With r²SCAN+rVV10, we obtain for As<sub>3</sub>InPd<sub>3</sub> (P1) a ΔH<sub>f</sub> of -0.32 eV per atom.
With r²SCAN+rVV10, we obtain for HfLaSe<sub>5</sub>Y (P2<sub>1</sub>/c) a ΔH<sub>f</sub> of -1.88 eV per atom.
With r²SCAN+rVV10, we obtain for CaF<sub>2</sub>Se<sub>4</sub>Sn<sub>2</sub> (R-3m) a ΔH<sub>f</sub> of -1.65 eV per atom.
With r2SCAN, we obtain for AuMgTi<sub>2</sub> (Pm) a ΔH<sub>f</sub> of -0.35 eV per atom.
Calculations on Ge<sub>5</sub>OSe<sub>4</sub> (P-3) with r²SCAN+rVV10 yield a ΔH<sub>f</sub> of -0.43 eV per atom.
Calculations on As<sub>3</sub>Fe<sub>2</sub>Ge (P2<sub>1</sub>) with r2SCAN yield a ΔH<sub>f</sub> of -0.04 eV per atom.
Calculations on InN<sub>2</sub>Sc<sub>2</sub> (Immm) with r2SCAN yield a ΔH<sub>f</sub> of -1.39 eV per atom.
With r²SCAN+rVV10, we obtain for RuIrO5 (Cmc21) a ΔH<sub>f</sub> of -0.87 eV per atom.
With r2SCAN, we obtain for N<sub>4</sub>TiZr<sub>2</sub> (Pnma) a ΔH<sub>f</sub> of -1.74 eV per atom.
Calculations on O<sub>5</sub>RuZn<sub>3</sub> (Pmma) with r2SCAN yield a ΔH<sub>f</sub> of -1.44 eV per atom.
Calculations on BeMn<sub>4</sub> (Pm-3m) with r2SCAN yield a ΔH<sub>f</sub> of 0.41 eV per atom.
With r2SCAN, we obtain for Al2Ti2O7 (P1) a ΔH<sub>f</sub> of -3.29 eV per atom.
With r²SCAN+U, we obtain for Ba<sub>2</sub>Cu<sub>2</sub>O<sub>10</sub>PtSrY<sub>2</sub> (C2/m) a ΔH<sub>f</sub> of -2.51 eV per atom.
Calculations on AlMgOP (Pnma) with r²SCAN+rVV10 yield a ΔH<sub>f</sub> of -1.80 eV per atom.
Calculations on GePt<sub>3</sub>Se<sub>5</sub> (Cm) with r²SCAN+rVV10 yield a ΔH<sub>f</sub> of -0.42 eV per atom.
Calculations on bismuth telluride (C2/m) (spin polarisation off) with r²SCAN+rVV10 yield a ΔH<sub>f</sub> of -0.25 eV per atom. When Bi2Te3 (R-3m) is measured, the formation enthalpy is -18.75 kcal/mol (298 K, thermochemical measurement).